Computed values

PBEsol gives CsCl-type CaTl in #221 a DOS near EF (about ±0.2 eV) of 0.471 states/eV per atom, a Fermi velocity averaged over the Fermi surface of 9.315 10⁵ m/s, a Voigt–Reuss–Hill shear modulus of 21.85 GPa, a modulus of elasticity (Hill average) of 54.89 GPa, a second-order elastic constant C11 of 53.45 GPa and a second-order elastic constant C12 of 29.52 GPa.

PBEsol gives TiGa₂ in #139 a DOS near EF (about ±0.2 eV) of 0.535 states/eV per atom, a Fermi velocity averaged over the Fermi surface of 4.581 10⁵ m/s, a direction-averaged ωp of 5.086 eV, an unscreened plasma energy in the basal plane of 5.457 eV, a Drude ħω_p (c-axis component) of 4.249 eV and a product of resistivity and electron mean free path, averaged over directions of 11.47 10⁻¹⁶ Ω m².

PBE predicts that L12 Pt₃Sn in #221 (at 2 GPa) has a DOS near EF (about ±0.2 eV) of 0.298 states/eV per atom and a Fermi velocity averaged over the Fermi surface of 2.994 10⁵ m/s.

PBE gives CdPb₂S₂Se in #139 (on the lattice of MgPb2S2Se) a DOS near EF (about ±0.2 eV) of 0.021 states/eV per atom.

MS2 gives Heusler ScPt₂Sn a DOS near EF (about ±0.2 eV) of 0.487 states/eV per atom and a Fermi velocity averaged over the Fermi surface of 6.676 10⁵ m/s.

LDA predicts that Hf₂Si in #140 (on the lattice of Hf2Ga) has a DOS near EF (about ±0.2 eV) of 0.440 states/eV per atom.

optB86b-vdW gives Ba-I (+2.4% uniaxial strain along [111]) a DOS near EF (about ±0.2 eV) of 1.246 states/eV per atom, a Fermi velocity averaged over the Fermi surface of 3.914 10⁵ m/s, an E_strained − E_unstrained of 2.201 meV/atom and a uniaxial stress (tension positive) of 0.544 GPa.

WC+SOC gives In₂AlP₃ in #164 a DOS near EF (about ±0.2 eV) of 0.460 states/eV per atom.